Computed values

compound, system, functional, remark, result
CH3OH* → CH3O* + H* on Si-terminated HfSi(210) (b < c < a), -, rev-vdW-DF2, not checked against measurements, reaction energy for separately adsorbed reactants and products -0.62 eV
amorphous-phase SrTiO3, "reaction Ti-O + HCl → Ti-Cl + H-O of one molecule with one Ti-O bond, at one 1.78 Å bond picked for a low product, with the attacked Ti bonded to 4 O, and the leaving O to 1 Ti and 3 Sr at angles of 91°, 107° and 148° to the bond", r2SCAN+rVV10, this method missed its lab check on reaction energies; a learned potential made the glass; other bonds change too; the search is unsure in glasses with a metal; the molecule falls apart with no barrier; the attacked bond doesn't fully break; includes a lasting rearrangement of the glass, "ΔE_rxn (vs. free molecule + empty glass, negative = favourable) -1.56 eV"
reaction Cu(iPr-amd)* + H* → Cu* + HiPr-amd* on Al/Cu-terminated η2-CuAl(001) (axes b < c < a), "HiPr-amd: N,N'-diisopropylacetamidine, iPr-amd: N,N'-diisopropylacetamidinate", rev-vdW-DF2, this method puts whole depositions too far uphill, reaction energy for separately adsorbed reactants and products 0.21 eV
elementary step *N2H4 → 2 *NH2 on Mo(321) in the presence of 3.6 preadsorbed N(CH3)2 species per nm², periodic surface cell of 1.11 square nanometres, RPBE//rev-vdW-DF2, not checked against measurements, reaction energy for separately adsorbed reactants and products -2.96 eV
Si(110) with a monolayer of H (one on each outermost Si atom), "etch step (*Si)(*SiH)SiI2 → the surface without it + SiI2(g) (SiI2 leaving; once the site has reacted with 1 HI), lateral cell size: 1.25 nm²", HSE06-D3(BJ)//r2SCAN+rVV10, not checked against measurements, "reaction energy to the adsorbed final state, before desorption 0.59 eV"
H-terminated Si0.5Ge0.5(100)-(2×1) with one H per dimer atom, "etch step (*Si)SiH3 + *Ge-H → *Si-*Ge + SiH4(g) (SiH4 leaving, with a neighbour's H; once the site has reacted with 2 H2), cleaving the 2.35 Å bond of the Si initially bound to H (1.48, 1.49, 1.49 Å) and a second Si (2.35 Å), 1.22 nm² slab cell", HSE06-D3(BJ)//r2SCAN+rVV10, not checked against measurements; one random arrangement of the alloy; the atom is taken from another neighbour than the equation's, "reaction energy (to the separated products, at the best site found) 1.64 eV"
surface reaction Al(Me-amd)I2* ⟶ AlI2* + Me-amd* on an Al-terminated Ni2Al3(10-11) slab, "Me-amd: N,N'-dimethylacetamidinate", rev-vdW-DF2, this method puts whole depositions too far uphill; an adsorbate has partly split, reaction energy for separately adsorbed reactants and products -0.08 eV
hexagonal La2O3(0001) with no adsorbates, "etch step SF4(g) → F (on 3 La) + SF3 (on 2 La and 1 O), with the surface's La-O formed (SF4 breaking its S-F bond), lateral cell size: 1.20 nm²", rev-vdW-DF2//r2SCAN+rVV10, not checked against measurements, reaction energy ΔEr (product relative to isolated reactants) -1.64 eV
the reaction CCHCHCHCC* → CCCHCHCC* + H* on Rh(100), -, rev-vdW-DF2, not checked against measurements, reaction energy for separately adsorbed reactants and products -0.16 eV
reaction Cu(cyclo[CCHCHCHCH])(P(CH3)3)* → Cu(P(CH3)3)* + cyclo[CCHCHCHCH]* on Al-terminated θ-CuAl2(001), -, optB88-vdW//rev-vdW-DF2, this method puts whole depositions too far uphill, reaction energy for separately adsorbed reactants and products -0.71 eV
elementary step O2_ads → 2 O_ads at the Al-terminated NiAl(100) surface, -, rev-vdW-DF2, not checked against measurements, reaction energy for separately adsorbed reactants and products -4.57 eV
reaction HF* → F* + H* on Si-terminated Mo3Si(110) precovered with 17.7 F per nm², periodic surface cell of 1.35 square nanometres, optB88-vdW//rev-vdW-DF2, "not checked against measurements; the surface itself rearranges; the layer rearranges into a higher form than its reference, and a lower one may exist", reaction energy for separately adsorbed reactants and products 0.16 eV
"loss of Cl from adsorbed Al(N(CH3)2)Cl to the Al-terminated (110) surface of D023 ZrAl3, leaving Al(N(CH3)2)*", -, RPBE//rev-vdW-DF2, this method puts whole depositions too far uphill, reaction energy for separately adsorbed reactants and products 0.40 eV
otherwise clean Ge(001)-2×1, "reaction SiCl3* → SiCl2* + Cl* (decomposition of an adsorbed fragment; the group's Cl moves to a surface Ge atom that is two bonds from its site, and its Si atom bonds to a surface Ge atom that is two bonds from its site) at the two atoms of one dimer (Ge-SiCl3 and Ge-Cl), 2.56 nm² cell", rev-vdW-DF2//r2SCAN+rVV10, "not checked against measurements; a state with two lone dangling bonds may have a lower, spin-polarized form", reaction energy 0.65 eV
amorphous-phase As2Se3, "reaction Se-Se + HF → Se-F + H-Se of one molecule with one Se-Se bond, representative 2.37 Å Se–Se bond, attacked Se with 1 Se + 1 As neighbours, leaving Se with 1 Se + 1 As at 90° to the bond", PBE0-D3(BJ) on r2SCAN+rVV10 geometries, the same calculation in r2SCAN+rVV10 missed its lab check on reaction energies; a learned potential made the glass, "ΔE_rxn (vs. free molecule + empty glass, negative = favourable) 1.55 eV"
"diamond(100)-(2×1), with one H on each dimer atom", "etch step F2(g) → 2 F (near the surface, with no covalent bond to it), with none of the surface's bonds parted, where those two aren't free atoms, but lie 2.0 Å apart as the molecule's anion (the first reaction of F2 near the C-C back bond of (*C)2(*CH)CH), 1.01 nm² cell", HSE06-D3(BJ)//r2SCAN+rVV10, "not checked against measurements; its electronic state is in doubt; the gas has taken charge in one state, which semilocal DFT tends to put too low", ΔE from the separated reactants to the product 0.11 eV
"m-HfO2(-111) surface with mixed hydroxylation, 2.3 bridging and 2.3 terminal OH per nm²", "reaction O-H* + Cu(hfac)2 → O-Cu(hfac)* + Hhfac (first ligand exchange), 1.31 nm² simulation cell", r2SCAN+rVV10, not checked against measurements, "E(separated products) − E(separated reactants) -0.30 eV; reaction energy from separated reactants to separated products, best site found -0.46 eV; reaction energy ΔE, separated reactants → adsorbed products (before desorption) -1.60 eV; ΔE_des of the gaseous product 1.30 eV"
the reaction SiF3CH3* → SiF2CH3* + F* on Si/Ti-terminated C54-TiSi2(131) (axes a < b < c), -, optB88-vdW//rev-vdW-DF2, not checked against measurements, reaction energy for separately adsorbed reactants and products -0.98 eV
OH-functionalized amorphous SiO2 (4.1 groups/nm²), "reaction O-H* + O-Ga(OH)2* → (O)2Ga(OH)* + H2O (condensation; following O-H* + GaMe3 → O-GaMe2* + CH4 and then O-GaMe2* + H2O → O-GaMe(OH)* + CH4 and then O-GaMe(OH)* + H2O → O-Ga(OH)2* + CH4; the grafted Ga is bonded to one O and one OH of the surface), computational cell spanning 1.45 nm^2", HSE06-D3(BJ)//r2SCAN+rVV10, not checked against measurements; one patch of a glass that a learned potential made, reaction energy to the separated products 0.70 eV; surface reaction energy before desorption of the gaseous product -0.35 eV; energy required to desorb the gaseous product 1.06 eV
*CH3NCH2 → *CH3NCH + *H over Ni(111), -, optB88-vdW//rev-vdW-DF2, not checked against measurements, reaction energy for separately adsorbed reactants and products -0.38 eV
CHCHCHC(ads) → CCHCHC(ads) + H(ads) on hexagonal MoSi2(10-11) (Si termination), -, rev-vdW-DF2, not checked against measurements, reaction energy for separately adsorbed reactants and products 0.12 eV
amorphous-phase TiO2, "reaction Ti-O + HCl → Ti-Cl + H-O of one molecule with one Ti-O bond, single typical site: bond length 1.92 Å, Ti under attack with 6 O neighbors, departing O with 3 Ti neighbors and angles to the bond of 102° and 160°", r2SCAN+rVV10, this method missed its lab check on reaction energies; a learned potential made the glass; other bonds change too; the search is unsure in glasses with a metal; the molecule splits at another bond first; the attacked bond doesn't fully break, "ΔE_rxn (vs. free molecule + empty glass, negative = favourable) 1.13 eV"
F-covered bixbyite In2O3(111) with 3.4 F atoms per nm², "ligand transfer F* + SnCl4 → Cl* + SnFCl3, which hands Cl to a top In atom (originally bonded to 3 O and 3 F), in-plane supercell area: 1.78 nm2", HSE06-D3(BJ)//r2SCAN+rVV10, not checked against measurements, "energy of reaction between the separated reactants and the separated products -0.15 eV; reaction energy before product desorption, relative to the separated reactants -1.57 eV; energy change on desorption of the gaseous product 1.43 eV"
sp²-bonded amorphous phase of BN, "reaction B-N + HCl → B-Cl + H-N of one molecule with one B-N bond, for one 1.44 Å B–N bond chosen for its low-energy transition state, attacked B coordinated by 3 N, leaving N by 3 B, B–N–B angles 106° and 112° to that bond", PBE0-D3(BJ) on r2SCAN+rVV10 geometries, the same calculation in r2SCAN+rVV10 missed its lab check on reaction energies; the glass is a bond-switching model, "ΔE_rxn (vs. free molecule + empty glass, negative = favourable) -1.31 eV"